DFT results

Pb$_\text{Mg}$ in magnesia (MgO) was studied in r2SCAN with HSE06 band edges (remark: spin-orbit coupling matters here, and is left out; an unsure finite-size correction; the host's gap may be too narrow), where its double donor level (+/2+) above E$_v$ equals 2.83 eV and its double donor level (+/2+) below E$_c$ equals 3.71 eV.
S$_\text{O}$ in rhombohedral yttrium oxide fluoride in R$\bar{3}$m was studied in DD-RSH-CAM (remark: the host's gap may be too wide), where its transition level (0/2+) above E$_v$ equals 3.24 eV and its transition level (0/2+) below E$_c$ equals 5.28 eV.
As measured, SiC (4H, P63mc) has a defect level below the conduction band of 67 meV (for As, donor, hexagonal site, Hall effect). As$_\text{Si}$ in 4H-carborundum (Wyckoff 2a site, 4-fold coordinated by C, mean neighbour distance 1.88 Å) was studied in HSE06 + a hydrogenic model with r2SCAN's band mass (remark: the host's gap may be too narrow; this method missed its lab check), where its donor level (0/+) above E$_v$ equals 3.09 eV and its donor level (0/+) below E$_c$ equals 0.05 eV.
Within HSE06, a vacancy of Sn in free-standing monolayer 1T-SnSe2 (remark: the same atoms are lower as another defect; a charge is only barely stable; such values missed their lab check) is found to have a double donor level (+/2+) above E$_v$ of 0.60 eV, a double donor level (+/2+) below E$_c$ of 0.92 eV, a (+2/+1) charge transition level relative to the vacuum level of -5.98 eV, a donor level (0/+) above E$_v$ of 0.61 eV, a donor level (0/+) below E$_c$ of 0.92 eV and a (+1/0) charge transition level relative to the vacuum level of -5.97 eV.
Within r2SCAN, aluminum interstitial in amorphous SiOCN with 11% hydrogen (average of the lowest-energy sites of the cells) (remark: not checked against measurements; the glass is a bond-switching model) is found to have a transition level (+/3+) above E$_v$ of 0.38 eV and a donor level (0/+) above E$_v$ of 2.72 eV.
H$_\text{i}$ in monoclinic ordered Hf$_{0.5}$Zr$_{0.5}$O$_2$ in P2$_1$ (chemically ordered alloy) was studied in HSE06 (remark: a lower state may be missing; the carriers may be the host's own; the host's gap may be too narrow), where its transition level (-/+) above E$_v$ equals 4.03 eV and its transition level (-/+) below E$_c$ equals 1.72 eV.
B$_\text{i}$ in monoclinic YAl$_3$N$_4$ in Cm (chemically ordered alloy) was studied in HSE06 (remark: a lower state may be missing; a charge may not be stable; the host's gap may be too narrow; this method missed its lab check), where its donor level (0/+) above E$_v$ equals 3.13 eV, its donor level (0/+) below E$_c$ equals 0.61 eV, its acceptor level (-/0) above E$_v$ equals 3.19 eV and its acceptor level (-/0) below E$_c$ equals 0.55 eV.
Within HSE06, F$_\text{O}$ in sinoite (disilicon dinitride oxide) (remark: the carriers may be the host's own; the host's gap may be too narrow; this method missed its lab check) is found to have a transition level (-/+) above E$_v$ of 3.88 eV and a transition level (-/+) below E$_c$ of 2.72 eV.
Within r2SCAN+rVV10 with HSE06 band edges, Ru$_\text{Ga}$ in gallium(III) antimonide (GaSb) (remark: an unsure finite-size correction; spin-orbit coupling matters here, and is left out; less sure for a partly filled d or f shell) is found to have a donor level (0/+) above E$_v$ of 0.27 eV and a donor level (0/+) below E$_c$ of 0.61 eV.
Within dielectric-dependent range-separated hybrid r2SCAN, substitutional Zn on the Mo site in freestanding 2H-MoS$_2$ monolayer (remark: such values missed their lab check) is found to have a double acceptor level (2-/-) above E$_v$ of 2.63 eV, a double acceptor level (2-/-) below E$_c$ of 0.13 eV and a (-1/-2) charge transition level relative to the vacuum level of -4.03 eV.
Bi$_\text{Si}$ in zinc-blende Ge$_{0.5}$Si$_{0.5}$ was studied in r2SCAN with HSE06 band edges + a hydrogenic model with r2SCAN's band mass (remark: spin-orbit coupling matters here, and is left out; this method missed its lab check), where its donor level (0/+) above E$_v$ equals 1.07 eV and its donor level (0/+) below E$_c$ equals 0.02 eV.
Cu on Sn's site in free-standing monolayer 1T-SnS2 was studied in rev-vdW-DF2 (remark: the same atoms are lower as another defect; such values missed their lab check), where its double donor level (+/2+) above E$_v$ equals -0.33 eV, its double donor level (+/2+) below E$_c$ equals 1.81 eV, its (+2/+1) charge transition level relative to the vacuum level equals -7.27 eV, its donor level (0/+) above E$_v$ equals 0.22 eV, its donor level (0/+) below E$_c$ equals 1.26 eV and its (+1/0) charge transition level relative to the vacuum level equals -6.72 eV.
ruthenium interstitial in amorphous SiBCN with 8% hydrogen (average of the lowest-energy sites of the cells) was studied in HSE06 on r2SCAN geometries (remark: not checked against measurements; the glass is a bond-switching model; the guest binds to a flaw of the glass in some cells; charge or spin leaves the guest in some cells), where its triple donor level (2+/3+) above E$_v$ equals 0.33 eV, its double donor level (+/2+) above E$_v$ equals 0.91 eV and its donor level (0/+) above E$_v$ equals 1.19 eV.
Within HSE06, C$_\text{i}$ in hafnon (hafnium orthosilicate) (remark: a lower state may be missing; the host's gap may be too narrow; this method missed its lab check) is found to have a transition level (2+/4+) above E$_v$ of 3.13 eV, a transition level (2+/4+) below E$_c$ of 4.08 eV, a transition level (0/2+) above E$_v$ of 3.51 eV, a transition level (0/2+) below E$_c$ of 3.70 eV, an acceptor level (-/0) above E$_v$ of 4.21 eV and an acceptor level (-/0) below E$_c$ of 3.00 eV.
Within r2SCAN, copper replacing boron in boron nitride in F4̄3m (in its lowest form at each charge) (remark: not checked against measurements) is found to have an acceptor level (-/0) above E$_v$ of 1.62 eV, a pressure derivative of the (0/-1) level position above the valence-band maximum of 4 meV/GPa and a d[E$_C$ − ε(0/-1)]/dP of 0 meV/GPa.
Within DD-RSH-CAM, S$_\text{O}$ in cubic yttrium(III) oxide in Ia$\bar{3}$ (remark: an unsure finite-size correction; the host's gap may be too wide) is found to have a transition level (2+/6+) above E$_v$ of 2.18 eV and a transition level (2+/6+) below E$_c$ of 4.90 eV.